First-principles data

We ran r2SCAN ΔSCF on r2SCAN+rVV10 geometries on a surface W atom (bonded to 10 W, and to C of the adsorbate; level with the adsorbate-free surface's top heavy atom; one of 2 alike) beside reacted Mo(CO)6 (split into C5MoO5 (on W) and CO (on W)) on adsorbate-free W(110) (coverage 0.88 per nm²) (remark: its lab check passed, but had no case like this; other products may be lower) and found that its E_B(W 4f7/2) (E_F = 0, calibrated to one experimental line) is 31.13 eV, its XPS chemical shift of W 4f7/2 from the substrate component is -0.26 eV, its W 4f7/2 CLS in the initial-state approximation, relative to the substrate peak is -0.08 eV and its ΔBE_final(W 4f7/2) vs. substrate peak is -0.18 eV.